Computed values

Formula, Space group, System, Functional, Remark, Substitutional energy [eV]
tetragonal FeAlGe, P42/mmc, "Co substitutional on Fe, 1-in-8 replacement", MACE-MPA-0 (machine-learned potential), -, -0.36
rhombohedral BaCa, R-3m, "Sr substitutional on Ca, 1-in-16 replacement", PET-OMat-S (machine-learned potential), -, -0.08
monoclinic Ag2HgSiSe3Te, Cm, "Br substitutional on Se (site 2 of 2), 1-in-12 replacement", r2SCAN, -, 0.20
monoclinic iridium pernitride, P21/c, "Al substitutional on N (site 1 of 2), 1-in-24 replacement", LDA, doubtful: it includes the strain energy of another functional's geometry, 3.21
zinc-blende InP, F-43m, "Ru substituting for In, 1 in 16", r2SCAN, -, 1.84
tetragonal LaPd4Ge2, P42/mnm, "Al substitutional on Ge, 1-in-8 replacement", HSE06, -, -0.23
CaBi2ZrO6, R3, "Cd substituting for Bi (site 2 of 2), 1 in 8", r2SCAN, -, 1.44
Ca2Ni3P4, P-4m2, "Pt substituting for Ni (site 1 of 3), 1 in 12", PBEsol, -, 0.22